Compound; Space group; Theory; States at the Fermi level [per eV per atom]
SrCu4Ag8; I4/mmm; DFT (r2SCAN); 0.29
BaNiSn₃ intermetallic; Pmn2₁, orthorhombic; DFT (r2SCAN); 0.28